Simulation summary

Al2GaInN4 (space group P3m1, No. 156), neutral Al-on-Ga antisite (Al(Ga)) (site 1 of 2), 48-atom supercell, referenced to the pure elements by r²SCAN+rVV10 -> E_f -1.9 eV
W2NbS3Se3 (space group P3m1, No. 156), neutral S vacancy (V(S)) (site 3 of 3), 36-atom supercell, referenced to the pure elements by r²SCAN+rVV10 -> E_f 3.9 eV
ordered Ga0.5Al0.5As (space group P3m1, No. 156), neutral Al vacancy (V(Al)) (site 2 of 3), 48-atom supercell, referenced to the pure elements by PET-OMat-S (machine-learned potential) -> E_f 3.5 eV
SnAg2GeTe4 (space group Fmm2, No. 42), neutral H in an interstitial position (H(i)), 32-atom supercell, referenced to the pure elements by PET-OMAD-S (machine-learned potential) (remark: doubtful: it relaxed to a cell whose proportions differ from the given one's by over 8%) -> E_f 0.4 eV
In3Au8 (space group C2/m, No. 12), neutral Ne in an interstitial position (Ne(i)), In-rich case, periodic cell with 33 atoms by r2SCAN meta-GGA -> E_f 3.2 eV
RhLaGe2 (space group Cmcm, No. 63), neutral Rh vacancy (V(Rh)), 32-atom supercell, referenced to the pure elements by GGA-PBEsol -> E_f 1.9 eV
InPb2I5 (space group Fmmm), neutral I-on-Pb antisite (site 2 of 2), 32-atom cell, from the pure elements by GGA-PBEsol (remark: doubtful: the cell's symmetry or starting geometry may have kept it from a lower structure) -> E_f 2.8 eV
tetragonal CoMg2H5, neutral H vacancy (V(H)) (site 2 of 2), 32-atom supercell, referenced to the pure elements by MS1 -> E_f 1.1 eV